Calculated properties

gaseous ZnMe2(SMe2)⁺, doublet, cation of: (dimethyl sulfide)dimethylzinc by ωB97X-D3(BJ) => distance from the Zn centre to the nearest ligand C atom 1.950 Å, center-to-ligand d_max(Zn–C) 2.271 Å, interatomic distance d(Zn-S) 2.328 Å, θ_C-Zn-C 104 degrees, narrowest C–Zn–S angle 103 degrees, largest carbon–zinc–sulfur bond angle 153 degrees
gaseous [Zn(CF3)2]2 by PBE0-D3(BJ) => min. d(Zn-C) (central atom–ligand) 1.972 Å, d_max(Zn-C), center to ligand 1.989 Å, intrinsic atomic orbital charge on the central Zn 1.19 e, QTAIM charge on the central Zn 0.99 e, central atom–central atom distance 4.079 Å
gaseous Zn(allyl)Cl by PBE0-D3(BJ) => min. d(Zn-C) (central atom–ligand) 1.932 Å, d_max(Zn-C), center to ligand 3.745 Å, interatomic distance between the central zinc atom and the chlorine atom of the ligand 2.091 Å, intrinsic atomic orbital charge on the central Zn 1.23 e, QTAIM charge on the central Zn 0.93 e
gaseous ZnEt2(AsH3)⁺, doublet, cation of: (arsine)diethylzinc by ωB97X-D3(BJ) => distance from the Zn centre to the nearest ligand C atom 1.967 Å, center-to-ligand d_max(Zn–C) 2.251 Å, interatomic distance d(Zn-As) 2.498 Å, narrowest As–Zn–C angle 104 degrees, largest arsenic–zinc–carbon bond angle 147 degrees, θ_C-Zn-C 109 degrees
gaseous Zn(allyl)Me⁻, doublet, anion of: (allyl)(methyl)zinc by ωB97X-D3(BJ) (remark: the ion is at best metastable) => distance from the Zn centre to the nearest ligand C atom 2.025 Å, center-to-ligand d_max(Zn–C) 3.756 Å, C-Zn-allyl angle 110 degrees
gaseous ZnMe2(NCMe)⁺, doublet, cation of: (acetonitrile)dimethylzinc by ωB97X-D3(BJ) => distance from the Zn centre to the nearest ligand C atom 1.952 Å, center-to-ligand d_max(Zn–C) 2.225 Å, interatomic distance d(Zn-N) 1.981 Å, θ_C-Zn-C 105 degrees, narrowest C–Zn–N angle 105 degrees, largest carbon–zinc–nitrogen bond angle 150 degrees
gaseous Zn(MeCp)2⁻, doublet, rearranged, anion of: bis(methylcyclopentadienyl)zinc by ωB97X-D3(BJ) => smallest Zn–C separation 2.189 Å
gaseous ZnMe(CF3), name: methyl(trifluoromethyl)zinc by ωB97X-D3(BJ) => distance from the Zn centre to the nearest ligand C atom 1.930 Å, center-to-ligand d_max(Zn–C) 1.996 Å, θ_C-Zn-C 180 degrees
gaseous ZnMeEt, name: ethyl(methyl)zinc by ωB97X-D3(BJ) => distance from the Zn centre to the nearest ligand C atom 1.945 Å, center-to-ligand d_max(Zn–C) 1.953 Å, θ_C-Zn-C 180 degrees
gaseous Zn(vinyl)2⁺, doublet, cation of: divinylzinc by ωB97X-D3(BJ) => distance from the Zn centre to the nearest ligand C atom 1.906 Å, center-to-ligand d_max(Zn–C) 2.064 Å, θ_C-Zn-C 177 degrees
gaseous ZnMe(nPr) by PBE0-D3(BJ) => min. d(Zn-C) (central atom–ligand) 1.929 Å, d_max(Zn-C), center to ligand 1.942 Å, intrinsic atomic orbital charge on the central Zn 1.16 e, QTAIM charge on the central Zn 0.81 e